Simulation summary

formula  space group  case  theory  calculated band gap [eV]
rutile tungsten dioxide  No. 136  -  r2SCAN meta-GGA  0.0
Pt5PbP  P4/mmm  -  rev-vdW-DF2  0.0
Ti2Bi intermetallic  No. 139  at 4 GPa  TM  0.0
Y2PdMn3Ga4 intermetallic  No. 115  -  PBEsol+SOC  0.0
Ti5WPt4 intermetallic  No. 123  -  r2SCAN meta-GGA  0.0
GaAl4BP6  No. 8  +3% [010] uniaxial strain, lateral dimensions fixed  r2SCAN meta-GGA  1.3
Ba2Ti13O22 (barium titanium oxide)  No. 64  -  N12-SX  0.0
KAg3CdC6N6  No. 149  -  r2SCAN meta-GGA  2.7
SrLa2TiO6 (strontium lanthanum titanium oxide)  No. 148  lattice fixed to that of SrLa2SnO6  RS-DDH  5.0
KNa2Au3AsP  No. 8  R3m configuration  GW (G0W0 from r2SCAN)  0.2
C2Cl4N3P  No. 63  -  DD-PBE0  6.4
ordered Y2HfAs2.5P0.5  No. 8  uniaxially strained by +1.2% along [010]  DFT (PBEsol)  0.0
Ag2CuRu2 intermetallic  No. 139  -  vdW-DF3-opt1  0.0
Ru2CuAl6 intermetallic  No. 15  -  PBEsol+DMFT  0.0
Zn4SeTe2S  Cm  +1.6% uniaxial strain along [001]  r2SCAN meta-GGA  1.3
Wadsley–Roth Nb12WO33  -  +1% equibiaxial strain in (100), other strain components zero  HSE06 hybrid DFT  3.4